First-principles data

PBE+D3 gives Al₂SeS (No. 187) (ordering with P6̄m2 symmetry, 0% of pairs unlike) (remark: doubtful: it includes the strain energy of another functional's geometry) an energy per atom referenced to the P6̄m2-ordered phase with 33% unlike pairs of -0.055 meV atom⁻¹.